With LAK on r2SCAN geometries, we obtain for a Zn atom (bonded to 4 O; 3.68 Å from the defect) at interstitial H (charge +1; as a hydroxyl; nearest metals Zn at 2.3 Å, Ga at 2.4 Å, Zn at 2.5 Å, Ga at 2.7 Å and Ga at 3.2 Å) in amorphous Ga-Zn-O with Ga:Zn = 2:1 (remark: such values missed their lab check; a learned potential made the glass; includes a lasting rearrangement of the glass) a zinc-67 quadrupolar coupling C_Q of 18.9 MHz.

Calculations on AsH3 on hydroxylated bixbyite Y2O3(111) with 3.1 bridging OH per nm² (molecular adsorption, coverage 0.52 nm⁻²) with r2SCAN+rVV10 yield a minimum As-Y distance between adsorbate As and surface Y of 3.35 Å and a largest As-H bond length change, adsorbed minus free molecule of 0.005 Å.

Calculations on an O atom (bonded to 2 In, 1 Ga and 1 Zn; 2.86 Å from the defect) at an O vacancy holding one H (charge +1; as H on metal; the missing O was bonded to 3 In and 1 Ga; nearest metals Ga at 1.7 Å, In at 2.4 Å, In at 2.4 Å, In at 2.8 Å and Zn at 3.5 Å) in amorphous In-Ga-Zn oxide (In:Ga:Zn = 5:1:6) with HSE06 on r2SCAN geometries (remark: such values missed their lab check; a learned potential made the glass; the sign means little, as η is near 1) yield a NQCC C_Q for ¹⁷O of 2.78 MHz.

With r2SCAN ΔSCF, we obtain for the metal atom (of those within 4 Å) whose 1s level changes most at interstitial H (charge +1) in non-crystalline In–Ga–Zn oxide with [In]:[Ga]:[Zn] = 1:1:4 (remark: not checked against measurements; a learned potential made the glass; without the cell's charged background, about 0.2 eV higher per unit of positive charge; most sites include a lasting rearrangement of the glass) an In 3d binding energy minus its mean value in the defect-free film (averaged over 5 In sites) of 0.39 eV, a lowest In 3d binding energy shift among 5 In sites with respect to the In average in the defect-free film of 0.11 eV and an In 3d BE shift vs. the defect-free film's In mean (highest of 5 sites occupied by In) of 0.72 eV.

With LAK, we obtain for interstitial O in a stack with an a-Al2O3 dielectric and Ru(0001) top and bottom electrodes (interface 1, 3.6 Å from the electrode's outermost plane, within the amorphous Al2O3, 10.5×10¹³ per cm²) (remark: one site in one model; the defect moves or rebonds away from this site) a defect-to-electrode electron transfer (Bader charge analysis) of -1.06 and a Bader partial charge of O of -1.74 e.

Calculations on SiH adsorbed on a silicon-terminated Mo3Si(110) slab precovered with 5.9 oxygen atoms per nm² (1.35 nm² surface supercell) with optB88-vdW//rev-vdW-DF2 (remark: the same calculation in rev-vdW-DF2 missed its lab check on clean surfaces; an adsorbed state may be short-lived) yield an adsorption energy relative to that on the clean surface (positive = destabilized) of 0.17 eV.

Calculations on a complex of a native oxygen interstitial and a substitutional titanium impurity at the hafnium site in monoclinic hafnium dioxide (charge +1, spin 1/2, about C1 symmetry, nucleus: O with 1 O at 1.36 Å and 3 Hf at 2.17 to 2.75 Å, part of the defect and with the most spin) with r2SCAN on HSE06 geometries yield a N↑ − N↓ in the atom's Voronoi cell of 0.496 electrons.

Calculations on the reaction Rh(hfac)(CO)2* → Rh(CO)2* + hfac* on Rh(111) precovered with 11.4 Al per nm² (1.57 nm² cell, hfac: hexafluoroacetylacetonate) with harmonic transition-state theory on optB88-vdW//rev-vdW-DF2 (remark: the same calculation in rev-vdW-DF2 missed its lab check on clean surfaces' barriers; the layer has a lower arrangement that the search missed; the surface itself rearranges; the search may have missed a lower arrangement of the layer; may be too fast, as any rise to the separated fragments isn't counted) yield a log10 of the reactive sticking coefficient at 300 °C of 0.0.